Computed values

Q: What does r²SCAN+rVV10 give for Zn2MgTe3 (Cc)?
A: The mean electron mass is 0.16 electron masses.